Task: estimate the r²SCAN result for a Ga atom (neighbours O at 1.81, 1.87 and 1.89 Å; nearest metal In at 2.93 Å; 2.34 Å from the defect) with the most spin in its sphere at an O vacancy holding one H (charge 0; as H on metal; the missing O was bonded to 1 In, 1 Ga and 2 Zn; nearest metals Zn at 1.7 Å, In at 2.1 Å, Ga at 2.3 Å, Zn at 2.4 Å and In at 3.4 Å) in amorphous InGaZnO₄ cooled from the melt at 270 K/ps (remark: a learned potential made the glass; it may ionize in a larger cell; this form is never the stable one in HSE06).
Answer: net s spin on the atom (in its PAW sphere) 0.075 electrons, net p spin on the atom (in its PAW sphere) 0.081 electrons and net d spin on the atom (in its PAW sphere) 0.013 electrons